aluminum (111) (clean starting surface, added oxygen coverage 10.9 nm⁻²), recoil ejection of O from the surface, O atom 0.02 Å below the topmost atom, with 3 O-Al bonds to the surface, 10.81 eV recoil along the outward surface normal, 0.83 nm² cell, 0 K, single trajectory by r²SCAN molecular dynamics => force pulling the O back (at 4.82 fs) 4.90 eV/Å, force pulling the O back (at 10.29 fs) 5.81 eV/Å, force pulling the O back (at 15.91 fs) 4.10 eV/Å, force pulling the O back (at 24.4 fs) 1.77 eV/Å, force pulling the O back (at 34.61 fs) 1.19 eV/Å, force pulling the O back (at 44.48 fs) 0.80 eV/Å
bare hexagonal La2O3(0001), recoil ejection of O from the surface, outermost O atom with 3 O-La bonds to the surface, 10.56 eV recoil along the outward surface normal, 1.20 nm² cell, 0 K, single trajectory by r²SCAN molecular dynamics => force pulling the O back (at 4.83 fs) 2.56 eV/Å, force pulling the O back (at 9.97 fs) 4.24 eV/Å, force pulling the O back (at 14.81 fs) 4.43 eV/Å, force pulling the O back (at 21.71 fs) 2.86 eV/Å, force pulling the O back (at 30.02 fs) 1.26 eV/Å, force pulling the O back (at 37.79 fs) 1.03 eV/Å
O/Ge(100) at a coverage of 0.8 nm⁻² (substrate initially bare with p(2×2) buckled dimers), recoil ejection of O from the surface, outermost O atom with 2 O-Ge bonds to the surface, 7.036 eV recoil along the outward surface normal, 1.28 nm² cell, 0 K, single trajectory by r²SCAN molecular dynamics => force pulling the O back (at 82.37 fs) 0.23 eV/Å
bare a-HfO₂, recoil ejection of O from the surface, O atom 2.20 Å below the topmost atom, with 4 O-Hf bonds to the surface, 11.48 eV recoil along the outward surface normal, 1.19 nm² cell, 0 K, single trajectory by r²SCAN molecular dynamics (remark: a learned potential made the glass) => force pulling the O back (at 48.05 fs) 1.01 eV/Å, force pulling the O back (at 61.43 fs) 0.48 eV/Å, force pulling the O back (at 73.87 fs) 0.27 eV/Å
hydroxylated anatase TiO2(001), with 4.7 terminal OH per nm², recoil ejection of O from the surface, kick along the outward normal to the O atom, which has 2 O-Ti bonds to the surface and lies 1.62 Å below the highest atom, 1.28 nm² cell at 0 K, one trajectory after a recoil of 10.4 eV by r²SCAN molecular dynamics => force pulling the O back (at 4.92 fs) 5.08 eV/Å, force pulling the O back (at 10.56 fs) 6.20 eV/Å, force pulling the O back (at 16.55 fs) 3.94 eV/Å, force pulling the O back (at 25.43 fs) 2.20 eV/Å, force pulling the O back (at 37.43 fs) 1.23 eV/Å, force pulling the O back (at 52.43 fs) 0.53 eV/Å